Crystal, Symmetry, System, Method, Remark, Result
LiVF6, C2/m, -, DFT-r2SCAN, without LO-TO splitting, top zone-centre optical mode 689 cm-1
Na2ScSbS4, P2/m, -, DFT-r2SCAN, doubtful, harmonic mean of the directional hole effective masses 0.781 m₀
SrNiBr6, R-3m, -, SCAN, -, average volume per atom 29.6 A^3/atom
TaAuPtNi, I-4m2, -, DFT-PBEsol, -, average volume per atom 14.7 A^3/atom
Ti2Pt2GeSn, R3m, -, r2SCAN+D3(BJ)-ATM, without LO-TO splitting, top zone-centre optical mode 297 cm-1
full-Heusler MnCo2Sn, -, applied [110]–[001] shear of +2.25%, DFT-r2SCAN, without LO-TO splitting, top zone-centre optical mode 260 cm-1
AlB2N2P, I-4m2, -, PET-OMat-S (machine-learned potential), -, C44 187.4 GPa; VRH Poisson's ratio 0.177; estimated Vickers hardness (empirical correlation) 25.09 GPa; isotropic aggregate V_P 11.59 km/s; aggregate shear-wave velocity V_S 7.262 km/s; θ_D^el 1126 K
Al3P2As, Imm2, P = 3 GPa, DFT-PBEsol, without LO-TO splitting, top zone-centre optical mode 451 cm-1
ScCuMnGe2, I-4m2, at the lattice parameters of YCuMnGe2, DFT-r2SCAN, without LO-TO splitting, top zone-centre optical mode 257 cm-1
Th3Te3H3IBr2, Cm, -, SevenNet-0+D3(BJ) (machine-learned potential), -, formation energy from the elements -1.33 eV per atom
In3GaAlSb5, Cm, at 4 GPa, Hartree-Fock, -, calculated minimum direct band gap 6.505 eV
SnHf4O9, C2, -, DD-RSH-CAM, -, calculated minimum direct band gap 5.747 eV
Cd2GeSiAs4, I-4, -, DFT-r2SCAN, -, conduction-band effective mass 0.05 m₀
K2CaTe2, Ibam, -, DFT-HSE06, -, calculated E_g 3.00 eV
SrPtP, P-6m2, -, DFT-PBEsol, -, "average DOS within approximately ±0.2 eV of the Fermi level 0.457 states/eV per atom; mean Fermi velocity ⟨v_F⟩ 6.030 10⁵ m/s; ħω_p (directional average) 5.027 eV; ħω_p,ab 6.046 eV; Drude plasma frequency for light polarized along c 1.645 eV; ρ_0λ averaged over transport directions 14.99 10⁻¹⁶ Ω m²"
MgRhPtAu, Pmmm, -, DFT-r2SCAN, -, average volume per atom 15.5 A^3/atom
HgAl2, Fm-3m, at the lattice parameters of AuAl2, PET-OMat-S (machine-learned potential), -, min. optical phonon freq. at Γ (imag. as negative) 248.5 cm-1
La2Ir2Ag, Immm, at the lattice parameters of La2Ir2Cu, vdW-DF-cx, -, calculated E_g 0.00 eV
SnAsSe, Pnna, -, r2SCAN+D3(BJ), -, average volume per atom 29.2 A^3/atom
Ge8S3SeTe4, R-3m, -, PET-OMat-S (machine-learned potential), -, Hill-averaged shear modulus G_H 28.36 GPa; E_VRH 69.99 GPa; C11 80.39 GPa; C12 18.99 GPa; C13 33.46 GPa; C33 62.31 GPa
Sn2SeS3, R-3m, "(0001) biaxial strain, ε = +1.2%", DFT-PBEsol, without LO-TO splitting, top zone-centre optical mode 305 cm-1
InAl5P6, P3m1, -, PET-OMat-S (machine-learned potential), without LO-TO splitting, top zone-centre optical mode 462 cm-1
TiRuAgPt, Pmmm, -, PBEsol+DMFT, -, largest long-lived d-shell local moment in the paramagnetic state 0.255 μ_B; max. instantaneous d moment 1.574 μ_B; ratio of the quasiparticle effective mass to the band mass 1.207
PdCuSb2, P-3m1, -, DFT (LDA), doubtful, mean Fermi velocity ⟨v_F⟩ 7.141 10⁵ m/s